formula	symmetry	method	result
Cu3ZnAl2	P4/mmm	DFT-r2SCAN	closest Cu–Al contact distance 2.53 Å; closest Cu–Zn contact distance 2.55 Å
Ba2AuNpS5	Cmc21	r2SCAN+rVV10	density of electronic states at εF 0.18 per eV per atom
Ca2Cu4AlSi3	P-4m2	DFT-r2SCAN	Ca 3d partial density of states at the Fermi level per eV per Ca atom 0.33; Cu 3d partial density of states at the Fermi level per eV per Cu atom 0.13; Al 3p partial density of states at the Fermi level per eV per Al atom 0.35; Si 3p partial density of states at the Fermi level per eV per Si atom 0.50
ordered Ba0.5Ca0.5Pd4B	P6/mmm	DFT-r2SCAN	volume 16.6 Å^3/atom
Fe3Ni3P2	C2	DFT-r2SCAN	mean Bader charge on iron atoms 0.43 e; mean Bader charge on nickel atoms 0.03 e; mean Bader charge on phosphorus atoms -0.69 e
Mn5W(PO4)6	P1	r2SCAN+U	compression modulus 98 GPa
K2TiF6	Fm-3m	DFT-HSE06	computed VBM–CBM gap 7.29 eV
PbLaFe2O6	Imm2	r2SCAN+U	magnetic moment 0.90 μB/atom
ordered LaGe0.5Si1.5	Fmmm	DFT-r2SCAN	shortest Si–Si bond length 2.36 Å; closest Ge–Si contact distance 2.47 Å; closest La–Si contact distance 3.19 Å
BaSr2Ga	P4/mmm	DFT-r2SCAN	density of electronic states at εF 0.59 per eV per atom
C11H19NO	P21	r2SCAN+SOC	spin splitting of the valence band 1 meV; spin-orbit-induced spin splitting in the conduction band 0.00 meV
La2Pt6InB	R-3m	DFT-r2SCAN	density of electronic states at εF 0.21 per eV per atom
LaAu3In7	R-3c	DFT-r2SCAN	DOS at EF with SOC 0.23 per eV per atom
TlFe2PdBr8	Cm	r2SCAN+U+rVV10	ΔEf -0.62 eV atom⁻¹
MnRhGe	Ima2	DFT-r2SCAN	imaginary dielectric function ε2 (interband only) at 3 eV 18; imaginary dielectric function ε2 (interband only) at 5 eV 8.6
Ca2Ag2Zn3	C2/m	DFT-r2SCAN	density of electronic states at εF 0.45 per eV per atom